Computed values

HfZrO(11-1) surface (P21/c); r²SCAN; surface energy per unit area 2.11 J m-2
ZrI2 (P63/mmc); r2SCAN+D4; density ρ 6.07 g/cm^3; energy relative to the most stable decomposition products 28 meV per atom
Mg2Fe3Si3N8 (P-4); r²SCAN (remark: the magnetic order is undecided); maximum local magnetic moment 3.31 Bohr magnetons; μ0M 0.27 T; absolute spin polarisation at the Fermi level 100 %; energy of the lowest non-ferromagnetic order relative to the ferromagnetic state -309 meV per magnetic atom
Cu3TaTe3S (R3m); HSE06; theoretical VBM–CBM gap 1.67 eV